Compound  Symmetry  Case  Theory  Remark  Result
niobium monoarsenide  #109  shear strain of +1.8% between the [100] and [001] directions  r2SCAN  -  strain energy Es 1.397 meV per atom; shearing stress (τ) 1.440 GPa
CaScCu2Pb2  P-3m1  +0.5% biaxial strain in the (0001) plane  vdW-DF3-opt2  doubtful  strain energy Es 0.678 meV per atom